| Compound | Case | Method | Remark | Vibrational frequency in the harmonic approximation [cm-1] |
|---|---|---|---|---|
| hydroxylated α-cristobalite SiO$_2$(101) (single silanols, 4.9 OH/nm²) | loss peak (mostly the symmetric C-H stretch of CH3 bonded to O) in the infrared difference spectrum (after less before, reacting groups only, field normal to the surface, 20 cm-1 line width) of the step O-Hf(OMe)3* + H2O → O-Hf(OH)(OMe)2* + MeOH (earlier: Hf(OMe)4 monomer binds at O-H and loses OMe as MeOH), simulation cell of 1.6 nm² | r2SCAN+rVV10 | such values missed their lab check in r2SCAN+rVV10; the product may have lower forms | 2993 |